DFT results

HSE06 hybrid DFT gives arsenic in an interstitial position (As_{i}) in zincblende GaP [F-43m] (remark: a lower state may be missing; this method missed its lab check on levels) a zero-phonon line (ZPL) for hole capture at q = -1 of 1.35 eV, a lattice reorganization energy λ (h⁺ capture, initial q = -1) of 0.23 eV, a mean phonon energy Eph for capture of a hole by the -1 charge state of 26 meV, a HR factor S, lower limit (h⁺ capture, charge state -1) of 8.6, a classical barrier for nonradiative hole capture in charge state -1 of 1.40 eV and a free-to-bound emission peak (radiative hole capture, initial q = -1) of 1.13 eV. r2SCAN with HSE06 band edges + a polaron self-interaction correction predicts that interstitial Li in ZrO2 [P42/nmc] (remark: a lower state may be missing) has a zero-phonon line (ZPL) for hole capture at q = 0 of 5.45 eV, a lattice reorganization energy λ (h⁺ capture, initial q = 0) of 0.94 eV, a mean phonon energy Eph for capture of a hole by the 0 charge state of 68 meV, a HR factor S, lower limit (h⁺ capture, charge state 0) of 13.8, a classical barrier for nonradiative hole capture in charge state 0 of 5.40 eV and a full width at half maximum of the emission band at 300 K for hole capture at charge 0 of 0.64 eV. r2SCAN with HSE06 band edges predicts that nickel in an interstitial position (Ni_{i}) in zincblende BN (remark: a lower state may be missing) has a zero-phonon line energy E_ZPL for capture of an electron by the defect with charge +1 of 3.77 eV, a dFC (electron capture, initial charge state +1) of 1.19 eV, an average vibrational quantum for electron capture by a centre of charge +1 of 85 meV, a lower bound on the Huang–Rhys factor S for electron capture in charge state +1 of 14.1, a classical barrier for nonradiative electron capture in the +1 charge state of 1.39 eV and a photoluminescence linewidth at 300 K for recombination of a conduction-band electron with the defect in charge state +1 of 0.78 eV. DD-RSH-CAM gives a substitutional erbium impurity at the silicon site (ErSi) in sinoite (Si2ON2) (remark: this method missed its lab check on levels) a zero-phonon line energy E_ZPL for capture of an electron by the defect with charge 0 of 6.01 eV, a dFC (electron capture, initial charge state 0) of 1.47 eV, an average vibrational quantum for electron capture by a centre of charge 0 of 81 meV, a classical barrier for nonradiative electron capture in the 0 charge state of 3.49 eV, a peak photon energy emitted if electron capture by the 0 charge state is radiative of 4.54 eV and a photoluminescence linewidth at 300 K for recombination of a conduction-band electron with the defect in charge state 0 of 0.85 eV. DD-RSH-CAM predicts that carbon in an interstitial position (C_{i}) in GeAsSe [Pnna] (remark: a lower state may be missing; this method missed its lab check on levels) has a zero-phonon line energy E_ZPL for capture of an electron by the defect with charge +1 of 1.45 eV, a dFC (electron capture, initial charge state +1) of 0.18 eV, an average vibrational quantum for electron capture by a centre of charge +1 of 27 meV, a classical barrier for nonradiative electron capture in the +1 charge state of 2.16 eV, a peak photon energy emitted if electron capture by the +1 charge state is radiative of 1.26 eV and a photoluminescence linewidth at 300 K for recombination of a conduction-band electron with the defect in charge state +1 of 0.24 eV. HSE06 hybrid DFT predicts that a substitutional molybdenum impurity at the aluminum site (MoAl) in MgAl2O4 spinel [Fd-3m] has a zero-phonon line energy E_ZPL for capture of an electron by the defect with charge +1 of 3.92 eV, a dFC (electron capture, initial charge state +1) of 1.11 eV, an average vibrational quantum for electron capture by a centre of charge +1 of 90 meV, a lower bound on the Huang–Rhys factor S for electron capture in charge state +1 of 12.3, a classical barrier for nonradiative electron capture in the +1 charge state of 1.79 eV and a peak photon energy emitted if electron capture by the +1 charge state is radiative of 2.82 eV. DD-RSH-CAM predicts that tungsten in an interstitial position (W_{i}) in As2Se3 [C2/m] (remark: a lower state may be missing; a charge may not be stable; this method missed its lab check on levels) has a zero-phonon line (ZPL) for hole capture at q = +1 of 0.55 eV, a lattice reorganization energy λ (h⁺ capture, initial q = +1) of 0.42 eV, a mean phonon energy Eph for capture of a hole by the +1 charge state of 11 meV, a HR factor S, lower limit (h⁺ capture, charge state +1) of 39.3 and a classical barrier for nonradiative hole capture in charge state +1 of 0.01 eV. r2SCAN with HSE06 band edges gives interstitial As in beta-Si3N4 [P63/m] (remark: a lower state may be missing) a zero-phonon line energy E_ZPL for capture of an electron by the defect with charge +1 of 2.90 eV, a dFC (electron capture, initial charge state +1) of 1.23 eV, an average vibrational quantum for electron capture by a centre of charge +1 of 63 meV, a classical barrier for nonradiative electron capture in the +1 charge state of 0.57 eV and a photoluminescence linewidth at 300 K for recombination of a conduction-band electron with the defect in charge state +1 of 0.71 eV. HSE06 hybrid DFT predicts that a substitutional tin impurity at the carbon site (SnC) in 4H-SiC (Wyckoff 2b site, 4-fold coordinated by Si, mean neighbour distance 1.88 Å) has a zero-phonon line energy E_ZPL for capture of an electron by the defect with charge +1 of 2.24 eV, a dFC (electron capture, initial charge state +1) of 0.39 eV, an average vibrational quantum for electron capture by a centre of charge +1 of 83 meV, a lower bound on the Huang–Rhys factor S for electron capture in charge state +1 of 4.7, a classical barrier for nonradiative electron capture in the +1 charge state of 2.20 eV and a peak photon energy emitted if electron capture by the +1 charge state is radiative of 1.85 eV. DD-RSH-CAM gives a substitutional phosphorus impurity at the titanium site (PTi) in anatase (TiO2) (remark: this method missed its lab check on levels) a zero-phonon line (ZPL) for hole capture at q = 0 of 4.26 eV, a lattice reorganization energy λ (h⁺ capture, initial q = 0) of 0.91 eV, a mean phonon energy Eph for capture of a hole by the 0 charge state of 89 meV, a HR factor S, lower limit (h⁺ capture, charge state 0) of 10.3, a classical barrier for nonradiative hole capture in charge state 0 of 3.07 eV and a free-to-bound emission peak (radiative hole capture, initial q = 0) of 3.34 eV. HSE06 hybrid DFT predicts that Sn on Nb's site in B-Nb2O5 [C2/c] (remark: not checked against measurements) has a zero-phonon line energy E_ZPL for capture of an electron by the defect with charge 0 of 3.15 eV, a dFC (electron capture, initial charge state 0) of 1.56 eV, an average vibrational quantum for electron capture by a centre of charge 0 of 49 meV, a lower bound on the Huang–Rhys factor S for electron capture in charge state 0 of 31.5, a classical barrier for nonradiative electron capture in the 0 charge state of 0.40 eV and a peak photon energy emitted if electron capture by the 0 charge state is radiative of 1.59 eV. r2SCAN with HSE06 band edges + a polaron self-interaction correction predicts that Sr on In's site in bixbyite In2O3 [Ia-3] (on the 8a site with 6 O neighbours at a mean 2.18 Å) (remark: this method missed its lab check on levels) has a zero-phonon line energy E_ZPL for capture of an electron by the defect with charge 0 of 1.69 eV, a dFC (electron capture, initial charge state 0) of 0.88 eV, an average vibrational quantum for electron capture by a centre of charge 0 of 49 meV, a lower bound on the Huang–Rhys factor S for electron capture in charge state 0 of 18.0, a classical barrier for nonradiative electron capture in the 0 charge state of 0.19 eV and a photoluminescence linewidth at 300 K for recombination of a conduction-band electron with the defect in charge state 0 of 0.57 eV.